Calculated properties

Crystal; Symmetry; System; Method; Remark; Result
RhCl(PF3)2 + HCOOH → Rh(HCOO)(PF3)2 + HCl (gas-phase protonolysis); -; -; ωB97M-V//ωB97X-D3(BJ); this method missed its lab check on transition metals' reaction enthalpies; "reaction enthalpy at 298 K -20.9 kJ/mol; Gibbs energy of reaction at 100 °C and 1 bar -5.6 kJ/mol; Gibbs energy of reaction at 200 °C and 1 bar -1.7 kJ/mol; Gibbs energy of reaction at 300 °C and 1 bar 2.0 kJ/mol; Gibbs energy of reaction at 400 °C and 1 bar 5.6 kJ/mol"
an adatom of B on free-standing monolayer 2H-WS2; -; -; DFT-HSE06; such values missed their lab check; "transition level above valence band (+2/+1) -0.38 eV; transition level below conduction band (+2/+1) 2.74 eV; transition level relative to the vacuum level (+2/+1) -6.50 eV"
gas-phase reaction NH3 + Si(OH)(OSiH3)3 → H2O + Si(NH2)(OSiH3)3; -; "second reactant: a molecular model of a lone silanol; surface modeled: silica"; transition-state theory with Eckart tunneling on PBE0-D3(BJ)//ωB97X-D3(BJ); not checked against measurements; "log10 of the rate constant in cm³ molecule⁻¹ s⁻¹ (100 °C, high-pressure limit) -33.3; log10 of the rate constant in cm³ molecule⁻¹ s⁻¹ (200 °C, high-pressure limit) -29.4; log10 of the rate constant in cm³ molecule⁻¹ s⁻¹ (300 °C, high-pressure limit) -26.9; log10 of the rate constant in cm³ molecule⁻¹ s⁻¹ (400 °C, high-pressure limit) -25.0"
the aqueous oxidation of the Ge-H bond of GeH2(SiH3)-H (a cluster model of SiGe) by H2O2; -; 3 further explicit waters, etchant at 1 mol/L, one-step oxidation; ωB97M-V/C-PCM//B3LYP-D4; "this method missed its lab check; probably too high, as this functional overestimates saddles with a long O-O bond"; Gibbs energy of the transition state relative to the separated reactants (Ge-O forms, H-O forms, Ge-H breaks, O-O breaks and 4 H transfers, 25 °C) 175.1 kJ/mol
Y3Pd2; R-3; r2SCAN structure; HSE06 + Boltzmann transport with a constant relaxation time; "the same calculation in r2SCAN missed its lab check on Hall coefficients for a constant mean free path; a lower, magnetic state may exist"; "ordinary weak-field Hall coefficient at 295 K (negative if electron-like) (field along a) -3.27 ×10⁻¹⁰ m³/C; ordinary weak-field Hall coefficient at 295 K (negative if electron-like) (field along c) -0.849 ×10⁻¹⁰ m³/C; ordinary weak-field Hall coefficient at 295 K (negative if electron-like) (averaged over directions) -2.46 ×10⁻¹⁰ m³/C"
TaN (tantalum(III) nitride); P-6m2, no. 187; unsupported (0001) film with a thickness of 1.88 nm, made, 13 atomic planes, both outermost planes Ta, [11-20] transport at 300 K, from projections onto atom-centered spheres; DFT-r2SCAN; "magnetic here, unlike the bulk, perhaps spuriously; functionals differ widely on its moments; another spin state competes"; "share of the ballistic conductance (layer 1 from the top, Ta) 41.1 %; share of the ballistic conductance (layer 2 from the top, N) 1.3 %; share of the ballistic conductance (layer 3 from the top, Ta) 4.1 %; share of the ballistic conductance (layer 4 from the top, N) 0.2 %; share of the ballistic conductance (layer 5 from the top, Ta) 2.2 %; share of the ballistic conductance (layer 6 from the top, N) 0.2 %"
InGaZnO4 (indium gallium zinc oxide); P2/m, no. 10; W(In)-Vac(Ga) complex, Ga and Zn ordered in rows, charge +2, spin 1, on the In site with 6 O at a mean 2.19 Å, about C1 symmetry, nucleus: In with 6 O at 2.11 to 2.29 Å, 4.99 Å from the atom with the most spin; DD-PBE0 on HSE06 geometries; the isotropic part lacks core polarization; "isotropic ¹¹⁵In hyperfine coupling a -5.16 MHz; axial ¹¹⁵In hyperfine coupling b (A∥ = a + 2b) 0.11 MHz"
RuAl (ruthenium monoaluminide); Pm-3m, no. 221; isolated [100] nanowire with a diameter of 0.82 nm, made, periodic Al6Ru6 cell of 12 atoms, current parallel to the wire, at 300 K; RPBE on rescaled r²SCAN geometries; "not checked against measurements; functionals differ widely on its moments"; "ballistic conductance (Fermi level shifted by -0.2 eV) 9.48 G₀; ballistic conductance (Fermi level shifted by -0.1 eV) 8.86 G₀; ballistic conductance (Fermi level shifted by +0.1 eV) 8.21 G₀; ballistic conductance (Fermi level shifted by +0.2 eV) 8.17 G₀"